Calculated properties

- MgBeO2 (I-42d, #122): DFT-r2SCAN volume 9 A^3/atom